{"formula": "niobium gallium carbide (Nb2GaC)", "sg": "P6_3/mmc", "case": "neutral Ga vacancy defect (Vac_Ga), 32-atom supercell, elemental reference states", "xc": "rev-vdW-DF2", "remark": "doubtful: it includes the strain energy of another functional's geometry", "formation energy [eV]": 2.51}
{"formula": "In2GaSb3", "sg": "P3m1", "case": "neutral In vacancy (site 2 of 2), 24-atom cell, from the pure elements", "xc": "r2SCAN meta-GGA", "formation energy [eV]": 2.65}